Simulation summary

CaAgGa [Imm2, #44] by DFT (r2SCAN) -> silver 4d occupation number per atom 9.8, normalized first moment of the occupied Ag 4d projected density of states about EF -5.10 eV, gallium 4s occupation number per atom 1.4, normalized first moment of the occupied Ga 4s projected density of states about EF -6.13 eV, gallium 4p occupation number per atom 3.0, normalized first moment of the occupied Ga 4p projected density of states about EF -1.97 eV
ScMnP [P6̄2m, #189] by DFT (r2SCAN) -> scandium 3d occupation number per atom 2.1, normalized first moment of the occupied Sc 3d projected density of states about EF -2.29 eV, manganese 3d occupation number per atom 5.8, normalized first moment of the occupied Mn 3d projected density of states about EF -2.45 eV, phosphorus 3p occupation number per atom 4.1, normalized first moment of the occupied P 3p projected density of states about EF -4.18 eV
Cs2CuI2Cl4 [I4/mmm] by r2SCAN+rVV10 -> cesium 5p occupation number per atom 6.0, VBM-referenced center of mass of the occupied Cs 5p partial DOS -7.14 eV, copper 3d occupation number per atom 9.3, VBM-referenced center of mass of the occupied Cu 3d partial DOS -2.83 eV, iodine 5p occupation number per atom 5.0, VBM-referenced center of mass of the occupied I 5p partial DOS -2.06 eV
Mg₂Zr₂Ag [I4/mmm, #139] by DFT (r2SCAN) -> zirconium 4d occupation number per atom 3.2, normalized first moment of the occupied Zr 4d projected density of states about EF -1.48 eV, silver 4d occupation number per atom 9.9, normalized first moment of the occupied Ag 4d projected density of states about EF -5.40 eV
La6Ga2Ge [Immm] by DFT (r2SCAN) -> lanthanum 5d occupation number per atom 2.1, normalized first moment of the occupied La 5d projected density of states about EF -1.22 eV, lanthanum 4f occupation number per atom 0.1, normalized first moment of the occupied La 4f projected density of states about EF -0.84 eV, gallium 4s occupation number per atom 1.1, normalized first moment of the occupied Ga 4s projected density of states about EF -5.76 eV
ZrNbO₄ [I4₁md, #109] by DFT (r2SCAN) -> zirconium 4d occupation number per atom 1.7, normalized first moment of the occupied Zr 4d projected density of states about EF -6.60 eV, niobium 4d occupation number per atom 2.8, normalized first moment of the occupied Nb 4d projected density of states about EF -5.33 eV, oxygen 2p occupation number per atom 4.9, normalized first moment of the occupied O 2p projected density of states about EF -5.82 eV
Hf₂Co₃Ga₄ [Fmmm, #69] by DFT (r2SCAN) -> hafnium 5d occupation number per atom 3.1, normalized first moment of the occupied Hf 5d projected density of states about EF -2.50 eV, cobalt 3d occupation number per atom 7.9, normalized first moment of the occupied Co 3d projected density of states about EF -1.87 eV, gallium 4s occupation number per atom 1.1, normalized first moment of the occupied Ga 4s projected density of states about EF -6.83 eV
EuBi₃O₄Cl₄ [Pmm2, #25] by r2SCAN+rVV10 -> bismuth 6p occupation number per atom 1.3, VBM-referenced center of mass of the occupied Bi 6p partial DOS -3.37 eV, oxygen 2p occupation number per atom 4.9, VBM-referenced center of mass of the occupied O 2p partial DOS -2.41 eV, chlorine 3p occupation number per atom 5.5, VBM-referenced center of mass of the occupied Cl 3p partial DOS -1.74 eV